Within PBEsol, BaPdF4 (I4/mcm) (element: F) is found to have a mean σ_iso(¹⁹F) of 570 ppm and a site-to-site variation in ¹⁹F isotropic magnetic shielding of 0 ppm.